Formula; Symmetry; Case; Method; Remark; Result
Ag3Ba4Cu3; P2/m, monoclinic; superlattice, 1/1 stacking; PBEsol; -; mean atomic volume 29.6 Å³/atom
Br6CdCs2Mn; P-3m1, trigonal; superlattice, 1/1 stacking; PBEsol; -; bulk modulus B 14 GPa
CdHgTe2; P4/mmm; 3 + 3 superlattice; r²SCAN; -; "ρ 8.296 g/cm³; average nearest-neighbour interatomic distance 3.003 Å; a-axis lattice constant 4.268 Å; unit-cell edge length c 18.73 Å; mean bond length at the Cd site for 6-fold coordination 3.021 Å; mean bond length at the Hg site for 6-fold coordination 3.087 Å"
CoNiPt2Ru2V2; Pmmm, orthorhombic; superlattice, 1/1 stacking; PBEsol; -; mean atomic volume 12.7 Å³/atom
KRbCu2C4; P4/mmm; 2 + 2 superlattice; r²SCAN; -; direction-averaged hole mass mh (harmonic mean) 1.009 m0
zircon-type AsDyO4; -; -; PBEsol+SOC; -; "max. atomic spin moment ms 4.773 Bohr magnetons; maximum absolute m_orb over all atomic sites 2.818 Bohr magnetons"
As2In2KNa; P21/m, monoclinic; superlattice, 2/2 stacking; r²SCAN; doubtful; direction-averaged hole mass mh (harmonic mean) 0.838 m0
Ca2Rh2SiGeN2; P4mm; 1 + 1 superlattice; PBEsol; -; mean atomic volume 15.9 Å³/atom